| compound | space group | case | functional | result |
|---|---|---|---|---|
| Al4NP2Sb | P-4m2 | (110) in-plane biaxial strain of -1.6% | HSE06 | lowest Γ-point phonon frequency excluding acoustic modes (imaginary reported as negative) 65.06 cm-1 |
| ScInAl2O6 | P-3m1 | P = 4 GPa | HSE06+BSE | n_BSE(589 nm) 1.987 |
| LaCu2Ga3 | P6/mmm | - | HSE06 | mean atomic volume 17.6 Å3/atom |
| BaCaZn2Ge2 | Imm2 | - | r²SCAN+rVV10 | E_form -0.58 eV/atom |
| TaW2VP4 | P-6m2 | - | PBEsol | bulk modulus K 228 GPa |
| Cs2PtCl2Br2 | Pmm2 | (001) in-plane biaxial strain of -2% | r2SCAN | longest center-to-vertex distance in the Cs coordination polyhedron 3.691 Å; out-of-plane strain normal to (001) 1.481 % |
| CsLi2TaS4 | I-42m | - | PBEsol | conduction-band effective mass 1.39 m_e |
| CuPt-ordered InAlP2 | R3m | P = 6 GPa | GFN1-xTB (tight binding) | mean atomic volume 22.1 Å3/atom |
| LaLiAuAg | R3m | lattice parameters set to LaPdAuAg values | r2SCAN | density of electronic states g(E) within roughly 0.2 eV on either side of the Fermi level 0.877 states/eV per atom; mean magnitude of the group velocity on the Fermi surface 2.670 10⁵ m/s; intraband plasma frequency ω_p (isotropic average) 2.999 eV; basal-plane Drude plasma energy ħω_p 3.249 eV; intraband plasma energy for polarisation parallel to the c axis 2.425 eV; bulk resistivity × MFP, directional mean 18.08 10⁻¹⁶ Ω m² |
| Ga2BSb3 | P3m1 | - | LDA | mean atomic volume 24.1 Å3/atom |
| TaRh2Al3 | P4/mmm | - | optB88-vdW | density of electronic states g(E) within roughly 0.4 eV on either side of the Fermi level 0.367 states/eV per atom |
| In3AlP2Sb2 | P3m1 | - | r²SCAN+SOC | calculated electronic band gap 0.00 eV |
| GaAlP2 | R3m | - | r2SCAN | ΔE relative to P-4m2 -1.05 meV atom⁻¹ |
| Zn2Cd4SeTe5 | P3m1 | (0001) in-plane biaxial strain of -1.5% | HSE06 | calculated electronic band gap 1.36 eV |
| La2PtCuC | P4/mmm | lattice parameters set to La2CoCuC values | HSE06 | density of electronic states g(E) within roughly 0.2 eV on either side of the Fermi level 0.587 states/eV per atom |
| Mg3BN3 (magnesium boron nitride) | P63/mmc | P = 12 GPa | GLLB-SC | calculated electronic band gap 3.59 eV |